[DFT-r2SCAN] Li2Pb2Se3 (C2/m, #12): volume = 26 Å³ per atom
[SevenNet-0 (machine-learned potential)] SrHOBr (P63mc): volume = 21 Å³ per atom